| crystal | symmetry | system | functional | remark | vacuum work function [eV] |
|---|---|---|---|---|---|
| SrAu₂Zn₂ intermetallic | #139 | (100) face, 6.3 Å film | r²SCAN | - | 3.64 |
| ScZr₂Ni₂ intermetallic | #127 | (100) face, 10.9 Å film | LDA | - | 4.06 |
| Nb₆CN₂ | - | (101̄0)-cut slab, about 9 Å thick (on the ordered crystal's own axes) | optB88-vdW | - | 3.81 |
| La₃Cu₂Sn₂ intermetallic | #71 | (100) face, 4.4 Å film | LDA | doubtful | 2.81 |
| Ti2TaGe | P4/mmm | (110) surface, 7.0 Å film | MGGAC | - | 4.60 |
| VSnS2Se2 | P2/m | sheet, 1 layer | rev-vdW-DF2 | - | 5.78 |
| LaRuIrP2 | P4/nmm | (100) surface, 4.2 Å film | HSE06 | - | 3.63 |
| TiV₂Ru intermetallic | #216 | (110) face, 6.4 Å film | mTASK | - | 4.05 |